{"formula": "ZrNb3N4", "sg": "P-6m2", "case": "P substituting for N (next to 6 Nb), 1 in 16", "xc": "r2SCAN", "a-axis lattice constant [Å]": 3.049, "c-axis lattice parameter [Å]": 11.24, "⟨d_NN⟩ (dopant site, 6-fold coordination) [Å]": 2.357, "relative change in volume per atom [%]": 3.199}